Simulation summary

PET-OMat-S (machine-learned potential) predicts that the (110) surface of beta-cristobalite SiO2 in I-42d (10.6 Å film) has a surface energy of 1.90 J/m². Measurements on SiO2 (amorphous) find a mean surface energy of 0.26 J/m² (296 K, total surface energy, anhydrous, heat of solution).

PBEsol predicts that neutral antisite Ge on the Mg sublattice (next to 1 Ge and 2 Si) in ordered Ba2MgInSi1.5Ge0.5 in Fmm2, orthorhombic (24-atom supercell) has a mean outward shift of the defect site's first shell of neighbours of -0.094 Å and a largest shift of a host atom of 0.331 Å.

r2SCAN predicts that the (10-10) surface of δ-AuSn in P63/mmc (11.3 Å film) has a work function of 4.42 eV.

PBE predicts that a (11-20)-oriented ordered Cd0.5Zn0.5S0.5Se0.5 surface in P3m1, trigonal (4.1 Å thick layer) has an ionization potential of 6.11 eV.

PET-OMat-S (machine-learned potential) predicts that the neutral Ge vacancy (site 3 of 3) in Si2CGe in P3m1, trigonal (36-atom simulation cell, with respect to the elemental phases) has a defect formation energy of -1.15 eV.

PBE predicts that a (010)-oriented CoNiCu surface in Imm2, orthorhombic (5.4 Å thick layer) has a work function of 4.80 eV.

r2SCAN gives a (110)-oriented CuSn4 surface in Ccce, orthorhombic (11.3 Å thick layer) a work function of 4.27 eV.

HSE06@PBE predicts that a (100)-oriented ordered Ge0.5Si0.5O2 surface in P-421m, tetragonal (6.5 Å thick layer) has an ionization potential of 9.86 eV.